Formula; Space group; Case; Method; Calculated E_gap [eV]
CsNaCdSe2; I-4m2; -; r2SCANh; 2.3
Al8 La1 Zn3; P3m1; in the unit cell of Mg3LaAl8; DFT-PBEsol; 0.0
Al1 Ga2 In2 Sb5; Imm2; -; HISS; 1.0
Al2 As2 B1 P1; P3m1; 9 GPa; revM11; 5.5